First-principles data

Calculations on the yttrium cobalt copper sulfide Y$_8$Co$_3$CuS$_4$ [Cm] with PBEsol+DMFT yield a largest lasting moment of a d shell in the paramagnet of 0.259 μB, a largest instantaneous moment of a d shell of 1.476 μB and a mass enhancement of the quasiparticles of 1.219.
Calculations on neutral Ag$_{Y}$ (site 1 of 2) in Y-Ag-Ga compound Y$_3$AgGa$_{12}$ [P4/mmm] (32-atom simulation cell) with r2SCAN+D3(BJ)-ATM yield a density of states within about 0.4 eV of the Fermi level of 0.345 states/eV per atom.
Calculations on Te$_{Sn}$ in 4H-SnS$_2$ (1/18 substitution) with rev-vdW-DF2 (remark: doubtful: it includes the strain energy of another functional's geometry) yield a substitution energy of 1.43 eV.
With HSE06, we obtain for Zn$_{Ga}$ in chalcopyrite GaCuTe$_2$ (1/8 substitution) a calculated widest gap near the Fermi level of 1.324 eV and a calculated gap between filled and empty levels of 0.000 eV. In experiments on undoped GaCuTe2 (chalcopyrite, I-42d), the band gap is 1.24 eV (direct).
Calculations on the zirconium selenide ZrSe [Cmcm] with HSE06 yield a density of states within about 0.4 eV of the Fermi level of 0.297 states/eV per atom, a shear modulus (Hill average) of 78.99 GPa, a Young's modulus (Hill average) of 197.1 GPa, a Poisson's ratio (Hill average) of 0.248, a longitudinal speed of sound in a polycrystal of 5.711 km/s and a transverse speed of sound in a polycrystal of 3.308 km/s.
With HSE06, we obtain for the (001) face of Mn-Pt-Ni compound MnPt$_6$Ni$_5$ [P2/m] (t$_{film}$ = 19.4 Å) (remark: doubtful) a work function of 4.68 eV.
Calculations on the strontium iridium gallium oxide SrIrGaO$_6$ [P312] with SevenNet-0 (machine-learned potential) (remark: without LO-TO splitting) yield a top optical phonon of 663 cm⁻¹.
With PBEsol, we obtain for the (110) surface of CsO [Cmce] (8.0 Å film) a surface energy of 0.22 J/m².